DFT (PBEsol) predicts that TaZn3Zr4 [#123] has a near-Fermi-level density of states (DOS, window half-width ≈ 0.2 eV) of 0.744 states/eV per atom, a GH of 32.65 GPa, a Hill Young's modulus EH of 89.73 GPa, a single-crystal elastic constant C11 of 139.1 GPa, a single-crystal elastic constant C12 of 127.6 GPa and a single-crystal elastic constant C13 of 102.6 GPa.